r²SCAN run on Gd6GeTe3Se2 (C2/m) (remark: not the ground state) finished: net magnetic moment = 3.59 μB per atom
LDA run on Ce2CoNiN (P4/mmm) finished: net magnetic moment = 0.00 μB per atom
PBEsol run on Fe2CrCSn (P4/mmm), (001) biaxial strain, ε = +2% finished: net magnetic moment = 0.77 μB per atom
v2-sregTM run on manganese tetraboride (Immm), (100) biaxial strain, ε = -1.2% finished: net magnetic moment = 0.12 μB per atom